Calculated properties

[GGA-PBEsol] monoclinic MoSn3S6Se2 [C2/m]: density of states within about 0.4 eV of the Fermi level = 0.514 states/eV per atom, shear modulus (Hill average) = 21.11 GPa, Young's modulus (Hill average) = 52.75 GPa, Poisson's ratio (Hill average) = 0.250, longitudinal speed of sound in a polycrystal = 3.652 km/s, transverse speed of sound in a polycrystal = 2.109 km/s
[r²SCAN] Sn2Si3Ge5 [R3m]: lattice constant a = 4.082 Å, lattice constant c = 50.21 Å, density = 4.708 g/cm³, mean distance to the nearest neighbour = 2.444 Å